Crystal; Space group; Case; Functional; Electronic density of states near the Fermi level (within about 0.2 eV) [states/eV per atom]
InNiLa₂Mg; P4/mmm, No. 123; shear strain of +4.5% between the [110] and [001] directions; DFT (LDA); 0.809